{"compound": "amorphous 3:2:1 indium-gallium-zinc oxide", "system": "In atom (bonded to 5 O; 3.96 Å from the defect) at an O vacancy holding one H (charge -1; as H on metal; the missing O was bonded to 2 In, 1 Ga and 1 Zn; nearest metals Ga at 2.1 Å, In at 2.1 Å, Zn at 2.4 Å, In at 2.5 Å and In at 3.6 Å)", "method": "HSE06 on r2SCAN geometries", "remark": "such values missed their lab check, which had only other elements; a learned potential made the glass; metals trap two of the electrons, and in HSE06 such forms are almost never as stable as charge +1; includes a lasting rearrangement of the glass", "quadrupole coupling C_Q of ¹¹⁵In [MHz]": 254}
{"compound": "gaseous MoMe(CO)⁺", "system": "quintet, cation of: carbonyl(methyl)molybdenum", "method": "ωB97X-D3(BJ)", "Hirshfeld charge on the Mo atom [e]": 0.83, "Hirshfeld charge on the methyl ligand [e]": -0.03, "Hirshfeld charge on the carbonyl ligand [e]": 0.20, "Hirshfeld spin population on the Mo atom": 3.67, "Hirshfeld spin population on the methyl ligand": 0.08, "Hirshfeld spin population on the carbonyl ligand": 0.25}